crystal  space group  system  functional  remark  result
TaSi2  #180  migration of the tantalum vacancy, native-atom diffusion, not impurity diffusion  RPBE on r2SCAN geometries  not checked against measurements; activation energies built on it missed their lab check  3D migration barrier 5.29 eV
MoN  #62  copper diffusion via vacancies, substituting for Mo, with an Mo vacancy partner, cell setting b < c < a  RPBE on r2SCAN geometries  not checked against measurements; the perfect host can distort, which makes this less sure; a structure wasn't relaxed in its final electronic state; activation energies built on it missed their lab check  Em along [010] 2.59 eV; upper-bound migration barrier for diffusion in the (100) plane 2.78 eV; upper bound on the 3D migration barrier 3.04 eV; peak energy of the highest impurity–vacancy exchange step, measured from the most strongly bound impurity–vacancy pair 2.59 eV
3C-SiC  #216  titanium diffusing interstitially, path: the lowest for long-range travel, charge +4  r2SCAN  not checked against measurements  E_mig 3.48 eV; pressure derivative of the migration barrier, dE_m/dP 0.6 Å3; slope of migration energy vs. tensile biaxial strain in the (001) plane -11 meV/%; lowest (signed) strain coefficient of the migration energy among orientations, under uniaxial tension along [110] -86 meV/%; maximum strain derivative of the migration barrier over orientations, uniaxial stress along [110] (tensile strain positive) 75 meV/%
the Si vacancy on Si-terminated C54 TiSi2(111)  -  top atoms shifted to the lowest form found in the cut's own cell, with a the shortest axis and c the longest  PBEsol  the same calculation in r2SCAN missed its lab check on pure metals' adatoms; its lowest form is 2 × Si vacancy plus Si adatom; a lower path may exist; a lower form of the defect may exist; the path runs obliquely to this direction  Em (∥ [-110]) 0.87 eV; total activation energy of diffusion (E_form + E_mig) in the [-110] direction, stoichiometric crystal at 300 °C 1.38 eV; TS energy along [-110] relative to the unreconstructed defect 0.82 eV; Em (⊥ [-110]) 0.87 eV; Q⊥ (E_f + Em) for diffusion perpendicular to [-110], stoichiometric crystal at 300 °C 1.38 eV; energy of the saddle point for diffusion perpendicular to [-110] with respect to the unreconstructed defect 0.82 eV
the Ca vacancy on Ca/Si-terminated R-3m CaSi2(10-11)  -  ideal cut, lowest-energy termination  PBEsol  the same calculation in r2SCAN missed its lab check on pure metals' adatoms; a lower path may exist; this ideal face wouldn't be stable in equilibrium  Em (⊥ [010]) 2.22 eV; Q⊥ (E_f + Em) for diffusion perpendicular to [010], stoichiometric crystal at 300 °C 2.45 eV
Al  #225  point defect v_Al  PBEsol  the same calculation in r2SCAN missed its lab check on diffusion in compounds, but not in pure metals  E_mig 0.64 eV; activation energy for diffusion, including defect formation and migration 1.41 eV
AlRu  #221  magnesium diffusion via vacancies, substitutional on the Al site, paired with V_Al  optB86b-vdW on r2SCAN geometries  not checked against measurements; a structure wasn't relaxed in its final electronic state; an upper bound; activation energies built on it missed their lab check  3D migration barrier 3.19 eV; peak energy of the highest impurity–vacancy exchange step, measured from the most strongly bound impurity–vacancy pair 3.07 eV
MgO  #225  boron diffusing interstitially, path: the lowest for long-range travel, charge +3  r2SCAN  not checked against measurements  E_mig 2.62 eV; pressure derivative of the migration barrier, dE_m/dP 5.9 Å3; dE_m/dε for in-plane biaxial strain, (001) plane (ε > 0 in tension, min. over orientations) -297 meV/%; strain derivative of the migration barrier for biaxial strain in the (001) plane (tensile positive), maximum over orientations 21 meV/%; lowest (signed) strain coefficient of the migration energy among orientations, under uniaxial tension along [110] -224 meV/%; maximum strain derivative of the migration barrier over orientations, uniaxial stress along [110] (tensile strain positive) 13 meV/%
diffusion of the Al vacancy in bulk Al3Sc  -  -  r2SCAN+rVV10  the same calculation in r2SCAN missed its lab check  E_mig 1.05 eV
fluorite-type CoSi2  #225  diffusion of cobalt-site molybdenum via cobalt vacancies, path: the lowest for long-range travel  PBEsol  not checked against measurements  E_mig 2.57 eV; pressure derivative of the migration barrier, dE_m/dP 5.0 Å3; dE_m/dε for in-plane biaxial strain, (001) plane (ε > 0 in tension, min. over orientations) -157 meV/%; strain derivative of the migration barrier for biaxial strain in the (001) plane (tensile positive), maximum over orientations 98 meV/%; lowest (signed) strain coefficient of the migration energy among orientations, under uniaxial tension along [100] -104 meV/%; maximum strain derivative of the migration barrier over orientations, uniaxial stress along [100] (tensile strain positive) 53 meV/%
AlZr3  #221  Al_Zr-V_Zr pair  r2SCAN  this method missed its lab check on diffusion in compounds  E_mig 1.05 eV; diffusion activation energy Q, E_f + Em, stoichiometric composition at 300 °C 3.92 eV
TiN  #225  zinc diffusing interstitially  PBEsol on r2SCAN geometries  not checked against measurements  3D migration barrier 1.35 eV; transition-state solution energy of Zn, highest saddle, vs. elemental bulk Zn 10.55 eV
Re  #194  cobalt diffusion via vacancies, substitutional on the Re site, paired with V_Re  r2SCAN  not checked against measurements  Em along [001] 1.78 eV; upper bound on the 3D migration barrier 1.80 eV; peak energy of the highest impurity–vacancy exchange step, measured from the most strongly bound impurity–vacancy pair 1.78 eV; impurity–vacancy binding energy (positive if attractive) 0.09 eV
diffusion of the N vacancy along the (11-21) twin boundary in WC-type TaN  -  -  r2SCAN  not checked against measurements  activation energy for migration along [1-100] 3.24 eV; activation energy for migration along [11-2-6] 3.60 eV; migration barrier along the easiest direction, referenced to bulk -1.07 eV; migration barrier in the easiest direction minus the bulk's, plus the segregation energy -2.54 eV
NiSi2  #225  diffusion of silicon-site arsenic via silicon vacancies, path: the lowest for long-range travel  RPBE  not checked against measurements  E_mig 1.28 eV; pressure derivative of the migration barrier, dE_m/dP 2.6 Å3; dE_m/dε for in-plane biaxial strain, (001) plane (ε > 0 in tension, min. over orientations) -32 meV/%; strain derivative of the migration barrier for biaxial strain in the (001) plane (tensile positive), maximum over orientations 23 meV/%; lowest (signed) strain coefficient of the migration energy among orientations, under uniaxial tension along [100] -25 meV/%; maximum strain derivative of the migration barrier over orientations, uniaxial stress along [100] (tensile strain positive) 7 meV/%
beta-Si3N4  -  hafnium diffusing interstitially, path: the lowest for long-range travel along one line, charge +2  HSE06  not checked against measurements  E_mig 0.70 eV; pressure derivative of the migration barrier, dE_m/dP -0.5 Å3
Ta  #229  manganese diffusing interstitially  optB86b-vdW on r2SCAN geometries  not checked against measurements; a lower path may be missing; activation energies built on it missed their lab check  3D migration barrier 0.25 eV
ZrN  Fm-3m  Ni migration by the vacancy mechanism, on Zr's site, paired with a vacancy of Zr  r2SCAN  not checked against measurements; activation energies built on it missed their lab check  3D migration barrier 2.63 eV; peak energy of the highest impurity–vacancy exchange step, measured from the most strongly bound impurity–vacancy pair 2.63 eV
α-W  -  oxygen diffusing interstitially, path: the lowest for long-range travel  RPBE  -  E_mig 0.20 eV
diffusion of the Ge interstitial or interstitialcy along the Σ19 (331)[1-10] symmetric tilt grain boundary in diamond-cubic Si  -  in the 0 charge state  PBEsol  not checked against measurements  activation energy for migration along [1-10] 0.06 eV; activation energy for migration along [11-6] 1.41 eV; migration barrier along the easiest direction, referenced to bulk -0.45 eV; migration barrier in the easiest direction minus the bulk's, plus the segregation energy -1.59 eV
Pt2Si  I4/mmm  interstitial Pt  r2SCAN  this method missed its lab check on diffusion in compounds  migration barrier in the basal plane 1.01 eV; activation energy for diffusion in the basal plane (formation + migration), stoichiometric crystal at 300 °C 3.88 eV; activation energy for migration along [001] 1.01 eV; activation energy for diffusion along c (formation + migration), stoichiometric crystal at 300 °C 3.88 eV
wurtzite GaN  -  germanium diffusing interstitially, path: the lowest for long-range travel within one plane, charge +2  HSE06  not checked against measurements  E_mig 0.83 eV
Au vacancy on Al/Au-terminated fluorite AuAl2(110)  -  ideal truncation of the bulk crystal  RPBE  the same calculation in r2SCAN missed its lab check on pure metals' adatoms; its lowest form is Al vacancy plus Al on Au's site; a lower path may exist; may depend on the cell's size; this ideal face wouldn't be stable in equilibrium  Em (∥ [-110]) 0.88 eV; total activation energy of diffusion (E_form + E_mig) in the [-110] direction, stoichiometric crystal at 300 °C 1.84 eV; TS energy along [-110] relative to the unreconstructed defect 0.77 eV; Em (⊥ [-110]) 1.31 eV; Q⊥ (E_f + Em) for diffusion perpendicular to [-110], stoichiometric crystal at 300 °C 2.27 eV; migration energy perpendicular to [-110] referenced to the lowest metastable state on the path 1.20 eV
Zr vacancy on the Al/Zr-terminated (001) surface of CrB-type ZrAl  -  ideal truncation of the bulk crystal  RPBE  the same calculation in r2SCAN missed its lab check on pure metals' adatoms; its lowest form is Al vacancy plus Al on Zr's site; uses lower magnetic states in which it wasn't relaxed; this ideal face wouldn't be stable in equilibrium  Em (∥ [100]) 1.87 eV; total activation energy of diffusion (E_form + E_mig) in the [100] direction, stoichiometric crystal at 300 °C 2.57 eV; saddle-point energy for migration along [100] relative to the path's lowest metastable state 1.43 eV